When Cs4Y3UTe8 (R-3m) is calculated with r2SCAN+rVV10, the occupation n_5p per Cs atom is 6.0, the DOS-weighted average of E − E_VBM over occupied Cs 5p states is -9.89 eV, the occupation n_4d per Y atom is 1.8, the occupation n_6d per U atom is 2.0, the occupation n_5f per U atom is 3.2 and the DOS-weighted average of E − E_VBM over occupied U 5f states is -0.14 eV.
We ran r2SCAN on Ca2Au3Zn4Ge (calcium gold zinc germanide) (P-4m2, No. 115) and found that its occupation n_4p per Ge atom is 3.7 and its Ge 4p-band center vs. EF (occupied states) is -3.15 eV.
When WPdB (Cmcm) is calculated with r2SCAN, the occupation n_5d per W atom is 4.8, the W 5d-band center vs. EF (occupied states) is -3.91 eV, the occupation n_4d per Pd atom is 9.2, the Pd 4d-band center vs. EF (occupied states) is -3.65 eV, the occupation n_2p per B atom is 2.6 and the B 2p-band center vs. EF (occupied states) is -6.13 eV.
When intermetallic Yb2Au2Pb (P4/mbm, No. 127) is calculated with r2SCAN, the occupation n_6s per Pb atom is 1.5, the Pb 6s-band center vs. EF (occupied states) is -8.61 eV, the occupation n_6p per Pb atom is 2.7 and the Pb 6p-band center vs. EF (occupied states) is -2.33 eV.
We ran r2SCAN on Ba3Sr5Ti8O24 (P4/mmm) and found that its occupation n_5p per Ba atom is 5.9, its DOS-weighted average of E − E_VBM over occupied Ba 5p states is -10.13 eV, its occupation n_3d per Ti atom is 2.0, its DOS-weighted average of E − E_VBM over occupied Ti 3d states is -3.24 eV, its occupation n_2p per O atom is 5.1 and its DOS-weighted average of E − E_VBM over occupied O 2p states is -2.19 eV.
We ran r2SCAN on Rb2K6Hg3O (rubidium potassium mercury oxide) (C2/m, No. 12) and found that its occupation n_2p per O atom is 5.4 and its O 2p-band center vs. EF (occupied states) is -2.02 eV.
When KTb(SeO4)2 (P-3, No. 147) is calculated with r2SCAN, the occupation n_2p per O atom is 4.9 and the DOS-weighted average of E − E_VBM over occupied O 2p states is -1.93 eV.
When intermetallic Li2AgSn (F-43m, No. 216) is calculated with r2SCAN, the occupation n_4d per Ag atom is 9.8, the Ag 4d-band center vs. EF (occupied states) is -5.09 eV, the occupation n_5s per Sn atom is 1.6, the Sn 5s-band center vs. EF (occupied states) is -7.47 eV, the occupation n_5p per Sn atom is 3.7 and the Sn 5p-band center vs. EF (occupied states) is -2.21 eV.
When CaAg2Ge2 (calcium silver germanide) (P4/nmm, No. 129) is calculated with r2SCAN, the occupation n_4d per Ag atom is 9.8, the Ag 4d-band center vs. EF (occupied states) is -5.28 eV, the occupation n_4s per Ge atom is 1.7, the Ge 4s-band center vs. EF (occupied states) is -8.37 eV, the occupation n_4p per Ge atom is 3.3 and the Ge 4p-band center vs. EF (occupied states) is -2.72 eV.
When Ca2ScMgO (calcium scandium magnesium oxide) (P4/mmm, No. 123) is calculated with r2SCAN, the occupation n_3d per Sc atom is 1.8, the Sc 3d-band center vs. EF (occupied states) is -1.86 eV, the occupation n_2p per O atom is 5.2 and the O 2p-band center vs. EF (occupied states) is -5.56 eV.
We ran r2SCAN on Cr5Ta3N4 (chromium tantalum nitride) (P4mm, No. 99) and found that its occupation n_3d per Cr atom is 4.9, its Cr 3d-band center vs. EF (occupied states) is -2.57 eV, its occupation n_5d per Ta atom is 3.4, its Ta 5d-band center vs. EF (occupied states) is -4.49 eV, its occupation n_2p per N atom is 4.2 and its N 2p-band center vs. EF (occupied states) is -6.14 eV.
When Sc2Ti4Al3N3 (scandium titanium aluminum nitride) (C2/c, No. 15) is calculated with r2SCAN, the occupation n_3d per Sc atom is 1.7, the Sc 3d-band center vs. EF (occupied states) is -2.57 eV, the occupation n_3d per Ti atom is 2.7, the Ti 3d-band center vs. EF (occupied states) is -2.58 eV, the occupation n_3p per Al atom is 2.5 and the Al 3p-band center vs. EF (occupied states) is -3.09 eV.